Simulation summary

Compound & Method & Remark & Result \\
\hline
GB diffusion of Au in fcc Cu, Σ9 (221)[1$\bar{1}$0] symmetric tilt boundary & r2SCAN meta-GGA & this method missed its lab check; may depend on the cell's width & sum of migration energy along [1$\bar{1}$0] and any defect formation energy 0.95 eV; minimum activation energy over directions, referenced to bulk diffusion -0.85 eV; segregation-corrected activation energy difference, Q$_{gb}$ + E$_{seg}$ − Q$_{bulk}$ (easiest direction) -1.08 eV \\
N diffusion along the (11-21)[1-100] symmetric tilt grain boundary in hcp Ru & r2SCAN meta-GGA & this method missed its lab check & sum of migration energy along [1$\bar{1}$00] and any defect formation energy 0.90 eV; sum of migration energy along [11$\bar{2}$$\bar{6}$] and any defect formation energy 0.90 eV; minimum activation energy over directions, referenced to bulk diffusion -0.10 eV; segregation-corrected activation energy difference, Q$_{gb}$ + E$_{seg}$ − Q$_{bulk}$ (easiest direction) -0.65 eV \\
grain boundary diffusion of Cu along the Σ5 (210)[001] symmetric tilt grain boundary in fcc Al & RPBE & the same calculation in r2SCAN missed its lab check & sum of migration energy along [001] and any defect formation energy 0.65 eV; sum of migration energy along [1$\bar{2}$0] and any defect formation energy 0.95 eV; minimum activation energy over directions, referenced to bulk diffusion -0.49 eV; segregation-corrected activation energy difference, Q$_{gb}$ + E$_{seg}$ − Q$_{bulk}$ (easiest direction) -0.96 eV \\